Crystal  Symmetry  Functional  Result
triclinic Li₆O₇Pd₂  P1̄  r²SCAN  Pd 4d orbital occupancy per atom 7.9; band center ε_4d − E_VBM of occupied Pd states -3.84 eV; O 2p orbital occupancy per atom 5.1; band center ε_2p − E_VBM of occupied O states -2.59 eV
cubic Al₂₀LaTi₂  Fd3̄m  r²SCAN  La 5d orbital occupancy per atom 2.7; occupied La 5d band centre relative to E_F -3.11 eV; La 4f orbital occupancy per atom 0.3; occupied La 4f band centre relative to E_F -0.93 eV; Ti 3d orbital occupancy per atom 3.4; occupied Ti 3d band centre relative to E_F -2.03 eV
orthorhombic B₆ReY₂  Pbam  r²SCAN  Y 4d orbital occupancy per atom 2.0; occupied Y 4d band centre relative to E_F -3.35 eV; Re 5d orbital occupancy per atom 5.7; occupied Re 5d band centre relative to E_F -2.46 eV; B 2p orbital occupancy per atom 2.5; occupied B 2p band centre relative to E_F -3.80 eV
tetragonal AuInScZr  P4mm  r²SCAN  In 5s orbital occupancy per atom 1.1; occupied In 5s band centre relative to E_F -6.01 eV; In 5p orbital occupancy per atom 2.4; occupied In 5p band centre relative to E_F -2.66 eV